Calculated properties

Within rev-vdW-DF2 on r²SCAN+rVV10 geometries, the reaction Si-O + H2O → Si-OH + H-O of one molecule with one Si-O bond in methyl-terminated OSG (SiCOH) with Me/Si ≈ 0.67 (Si27C18O45H54 cell) (at one 1.62 Å bond picked as typical, with the attacked Si bonded to 3 O and 1 C, and the leaving O to 2 Si at an angle of 150° to the bond) (remark: the same calculation in r2SCAN+rVV10 missed its lab check on reaction energies; the glass is a bond-switching model) is found to have a reaction energy ΔE referenced to the isolated molecule and the bare glass, negative if favorable of 0.12 eV.
Within RPBE//rev-vdW-DF2, the reaction PhEt* + O* → cyclo[C(CHCH3)CHCHCHCHCH]* + OH* on Mo(111) (PhEt: ethylbenzene) (remark: not checked against measurements) is found to have a ΔE_rxn (species adsorbed separately) of -0.10 eV.
Within RPBE//rev-vdW-DF2, the reaction CH3C(C)CHC(CH)CH3* + O* → CH3C(C)CHC(C)CH3* + OH* on the Ru(0001) surface (remark: not checked against measurements) is found to have a ΔE_rxn (species adsorbed separately) of 0.27 eV.
Within RPBE//rev-vdW-DF2, the reaction SiH3CH3* → CH3* + SiH3* on Si-terminated Mo3Si(110) (remark: not checked against measurements) is found to have a ΔE_rxn (species adsorbed separately) of 0.23 eV.